Computed values

Task: estimate the DFT-r2SCAN result for BaGe$_7$As$_3$P$_9$ (P1).
Answer: mean distance from As to its 3 nearest neighbours 2.433 Å

Task: estimate the DFT-r2SCAN result for Nb$_3$AsS$_6$ (P2$_1$/m).
Answer: mean distance from As to its 3 nearest neighbours 2.346 Å

Task: estimate the rev-vdW-DF2 result for Te$_6$As$_7$P (Pm).
Answer: mean distance from As to its 3 nearest neighbours 2.744 Å and mean distance from P to its 3 nearest neighbours 2.538 Å